| crystal | symmetry | system | expt. | theory | remark | result |
|---|---|---|---|---|---|---|
| MoPtNi2 | I-4m2, tetragonal | - | - | BEEF-vdW | - | average DOS within approximately ±0.2 eV of the Fermi level 0.847 states/eV per atom; mean Fermi velocity ⟨vF⟩ 2.865 10⁵ m/s |
| Hf3NbCN3 | P4/mmm, tetragonal | - | - | HISS | - | average DOS within approximately ±0.2 eV of the Fermi level 0.249 states/eV per atom |
| WVSiGe3 | Cm, monoclinic | - | - | DFT-PBEsol | - | average DOS within approximately ±0.2 eV of the Fermi level 0.365 states/eV per atom; Hill shear modulus 142.3 GPa; E_Hill 337.1 GPa; direction-averaged Drude plasma frequency 3.671 eV; ⟨ρλ⟩ (orientational average) 16.81 10⁻¹⁶ Ω m²; polycrystalline Poisson's ratio ν (Hill average) 0.184 |
| ordered Si0.5Sn0.5 | R-3m, rhombohedral | +0.5% [0001] uniaxial strain | - | DFT-PBEsol | - | average DOS within approximately ±0.2 eV of the Fermi level 0.265 states/eV per atom; mean Fermi velocity ⟨vF⟩ 4.818 10⁵ m/s; E_strained − E_unstrained 0.202 meV atom⁻¹; uniaxial stress (tension positive) 0.461 GPa |
| IrAl3 | P-3m1, trigonal | - | - | DFT-PBEsol | - | average DOS within approximately ±0.2 eV of the Fermi level 0.412 states/eV per atom; direction-averaged Drude plasma frequency 6.349 eV; intraband plasma frequency ωp (E ∥ ab) 6.386 eV; c-axis Drude plasma frequency 6.274 eV; ⟨ρλ⟩ (orientational average) 9.945 10⁻¹⁶ Ω m²; basal-plane resistivity scaling figure of merit (ρ0λ) 9.824 10⁻¹⁶ Ω m² |
| TiMoS4 | R3m, rhombohedral | in the ZrMoS4 lattice | - | r²SCAN+rVV10 | - | average DOS within approximately ±0.2 eV of the Fermi level 0.413 states/eV per atom |
| HfNbPd4 | Pmmm, orthorhombic | - | - | optB88-vdW | - | average DOS within approximately ±0.2 eV of the Fermi level 0.458 states/eV per atom |
| cobalt distannide (CoSn2) | I4/mcm, tetragonal | +2.4% uniaxial deformation along [100], cell otherwise fixed | - | r²SCAN+SOC | - | average DOS within approximately ±0.2 eV of the Fermi level 0.454 states/eV per atom; E_strained − E_unstrained 6.942 meV atom⁻¹; uniaxial stress (tension positive) 5.007 GPa |
| Si9C | R3m | - | - | DFT-PBEsol | - | average DOS within approximately ±0.2 eV of the Fermi level 0.079 states/eV per atom |
| NiAlGe | F-43m | at 16 GPa | - | DFT (LDA) | - | average DOS within approximately ±0.2 eV of the Fermi level 0.304 states/eV per atom; mean Fermi velocity ⟨vF⟩ 9.523 10⁵ m/s |
| dimolybdenum nitride (Mo2N) | P63/mmc, hexagonal | - | - | optB88-vdW | - | average DOS within approximately ±0.2 eV of the Fermi level 0.867 states/eV per atom |
| Ti2MoSn | P4/mmm | - | - | MS-B86bl | - | average DOS within approximately ±0.2 eV of the Fermi level 0.593 states/eV per atom; mean Fermi velocity ⟨vF⟩ 3.224 10⁵ m/s |
| D019 WCo3 | P63/mmc | -3% uniaxial strain along [0001] | - | DFT (LDA) | - | average DOS within approximately ±0.2 eV of the Fermi level 1.002 states/eV per atom; max. atomic spin moment ms 0.000 μB |
| In3Bi2 | P-3m1, trigonal | in the In3Sb2 lattice | - | r²SCAN+SOC | - | average DOS within approximately ±0.2 eV of the Fermi level 0.469 states/eV per atom |
| Cu2CdPbS2Se2 | Fmm2, orthorhombic | in the Cu2CdVS2Se2 lattice | - | DFT-PBEsol | - | average DOS within approximately ±0.2 eV of the Fermi level 0.141 states/eV per atom |
| MoPd3 | R-3m, rhombohedral | [1-100], [11-20] shear strain component = +6.75% | - | hybrid DFT (HSE06) | - | average DOS within approximately ±0.2 eV of the Fermi level 0.676 states/eV per atom; mean Fermi velocity ⟨vF⟩ 5.791 10⁵ m/s; E_strained − E_unstrained 9.036 meV atom⁻¹; tangential stress 2.899 GPa |
| MnCo2Ge | Fm-3m | at 2.5 GPa | MnCo2Ge (Fm-3m) at ambient pressure: ordered moment = 3.61 μB (for Mn, spin moment, neutron scattering) | HISS | - | average DOS within approximately ±0.2 eV of the Fermi level 0.432 states/eV per atom; electron spin polarization in an energy window around EF -54.03 %; max. atomic spin moment ms 4.141 μB |
| niobium indium carbide (Nb2InC) | R3m, rhombohedral | - | - | rev-vdW-DF2 | - | average DOS within approximately ±0.2 eV of the Fermi level 0.428 states/eV per atom; mean Fermi velocity ⟨vF⟩ 4.430 10⁵ m/s |
| SnSi2Ge3 | P3m1, trigonal | (0001) biaxial strain, ε = -1.5% | - | AM05 | - | average DOS within approximately ±0.2 eV of the Fermi level 0.113 states/eV per atom; E_strained − E_unstrained 5.128 meV atom⁻¹; average in-plane stress (σxx + σyy)/2 (tensile > 0) -2.296 GPa |
| ZrTi2Al2 | P4/mbm, tetragonal | - | - | hybrid DFT (HSE06) | - | average DOS within approximately ±0.2 eV of the Fermi level 0.813 states/eV per atom |
| Ca2Au2PSb | P3m1, trigonal | at p = 2 GPa | - | hybrid DFT (HSE06) | - | average DOS within approximately ±0.2 eV of the Fermi level 0.044 states/eV per atom |
| PdB | Cmcm | - | - | DFT-PBEsol | - | average DOS within approximately ±0.2 eV of the Fermi level 0.331 states/eV per atom; mean Fermi velocity ⟨vF⟩ 5.565 10⁵ m/s; Hill shear modulus 70.41 GPa; E_Hill 192.5 GPa; polycrystalline Poisson's ratio ν (Hill average) 0.367; vL (polycrystal) 5.910 km s⁻¹ |
| Pt2Cu5Ni | I4/mmm, tetragonal | - | - | DFT (r2SCAN) | doubtful: the average over energy may be far from the value at the Fermi level itself, and can even change the other way | average DOS within approximately ±0.2 eV of the Fermi level 0.679 states/eV per atom |
| BaPtAl3 | I4mm, tetragonal | - | - | DFT (r2SCAN) | - | average DOS within approximately ±0.2 eV of the Fermi level 0.481 states/eV per atom |